At the HSE06+D3 level, B2S2O9 (C2, #5) (+1% biaxial strain in the (001) plane) shows a theoretical E_g of 9.23 eV.